Calculated properties

Calculations on Li₂Be₂SiS [P4mm, no. 99] with HSE06@PBE yield a calculated band gap of 1.06 eV.
Calculations on periclase (magnesia) with PBE0 yield a calculated band gap of 7.24 eV. In experiments on it, the band gap is 7.77 eV.
With revPBE, we obtain for an isolated sheet of hafnium(IV) selenide a calculated band gap of 0.74 eV.
With HSE06, we obtain for CaPbCl₄ [P4/nmm, no. 129] a calculated band gap of 4.22 eV.
Calculations on Ca₄Sc₂Mn₂O₁₁ [P4/mmm, no. 123] with HSEsol (remark: not the ground state) yield a calculated band gap of 1.81 eV.
With GW (G0W0@PBE), we obtain for ordered Sc₀.₅In₀.₅N [P3m1, no. 156] a calculated band gap of 2.02 eV.
With LDA, we obtain for CaIn₂Si₂ [P4mm, no. 99] a calculated band gap of 0.00 eV.
With PBE, we obtain for SnSi5C3Ge3 [P3m1] a calculated band gap of 0.00 eV.
Calculations on In₂SSe₂ [P3m1, no. 156] (at p = 1.5 GPa) with PBEsol yield a calculated band gap of 0.00 eV.
With SCAN, we obtain for ordered GaP₀.₂₅As₀.₂₅Sb₀.₅ [Cm, no. 8] ((001)-plane biaxial strain: -3%, cell clamped out of plane) a calculated band gap of 0.27 eV.
With HSE06@PBE, we obtain for ordered Ge₀.₂₅Si₀.₇₅ [C2/m, no. 12] (at p = 2 GPa) a calculated band gap of 1.03 eV.
Calculations on RhPt [R-3m, no. 166] with WC yield a calculated band gap of 0.00 eV.
Calculations on LuYAl2O6 [R32] (at 6 GPa) with rev-vdW-DF2 yield a calculated band gap of 5.31 eV.
With LDA, we obtain for Cs2SiF6 [Fm-3m] (on the lattice of Tl2SiF6) a calculated band gap of 8.12 eV.
With HSE06@PBE, we obtain for ordered Sn₀.₅Si₀.₅O₂ [P2₁, no. 4] a calculated band gap of 4.20 eV.
Calculations on LiBiTeO₆ [Imma, no. 74] with HSE06@PBE yield a calculated band gap of 1.68 eV.